Formula & Symmetry & Theory & Result \\
\hline
AuZn4 & I4/m & r2SCAN meta-GGA & reflectance at 450 nm 78 %; reflectance at 550 nm 80 %; reflectance at 633 nm 81 %; reflectance at 650 nm 81 % \\
Al2Au2Tb & P4/nmm & r2SCAN meta-GGA & unscreened intraband plasma energy 5.56 eV; smallest principal value of unscreened ħω_p 4.70 eV; position of the lowest plasmon resonance 12.53 eV; −Re(ε)/Im(ε) at a wavelength of 633 nm 0.52; fraction of incident sunlight absorbed by an opaque specimen 37 %; visible light transmission (VLT) through a 10 nm film 39 % \\
WSc2C2 & C2/c & r2SCAN meta-GGA & ε2 at 3 eV excluding the intraband (Drude) term 10; ε2 at 5 eV excluding the intraband (Drude) term 8.8 \\
Zn2La2Si3 & Cmcm & r2SCAN meta-GGA & La 5d partial density of states at the Fermi level per eV per La atom 0.53; La 4f partial density of states at the Fermi level per eV per La atom 0.095; Zn 3d partial density of states at the Fermi level per eV per Zn atom 0.012; Si 3p partial density of states at the Fermi level per eV per Si atom 0.21 \\
Au3CuLa3 & Imm2 & r2SCAN meta-GGA & ε2 at 0.5 eV excluding the intraband (Drude) term 74; ε2 at 0.75 eV excluding the intraband (Drude) term 68; ε2 at 1 eV excluding the intraband (Drude) term 42; ε2 at 1.25 eV excluding the intraband (Drude) term 29; ε2 at 1.5 eV excluding the intraband (Drude) term 22; ε2 at 2 eV excluding the intraband (Drude) term 11 \\
Al2PdMn & P4/mmm & r2SCAN meta-GGA & C_abs/V of a small sphere in water (400–700 nm) 19 μm²/μm³; C_abs/V of a small sphere in water (700–1350 nm) 8.5 μm²/μm³ \\
IrBiBa2O6 & Fm-3m & r2SCAN meta-GGA & net magnetization 0.15 T; spin polarization at the Fermi level -100 % \\
Ru2RbCs3O8 & P-3m1 & r2SCAN meta-GGA & minimum Ru–O interatomic distance 1.75 Å; minimum Rb–O interatomic distance 2.77 Å; minimum Cs–O interatomic distance 2.88 Å \\
TiS2 (titanium(IV) sulfide) & P63/mmc & r2SCAN+rVV10 & average partial charge on titanium by Bader partitioning 1.86 e; average partial charge on sulfur by Bader partitioning -0.93 e \\
GaZn2Rh4Mg & P4/mmm & r2SCAN meta-GGA & atomic volume 13.6 A^3/atom \\
Cs2AsBr5 & I4mm & r2SCAN+rVV10 & EFG Vzz (Cs) 2.49 ×10²¹ V/m²; EFG asymmetry parameter η at the Cs site 0.75; size of the Cs NMR quadrupolar coupling CQ 0.206 MHz; highest Cs NQR frequency 0.042 MHz; EFG Vzz (As) -5.71 ×10²¹ V/m²; EFG asymmetry parameter η at the As site 0.00 \\
ZnCuSc & P-6m2 & r2SCAN meta-GGA & unscreened intraband plasma energy 4.79 eV; smallest principal value of unscreened ħω_p 4.36 eV; position of the lowest plasmon resonance 12.90 eV; −Re(ε)/Im(ε) at a wavelength of 633 nm 1.1; fraction of incident sunlight absorbed by an opaque specimen 34 %; visible light transmission (VLT) through a 10 nm film 41 % \\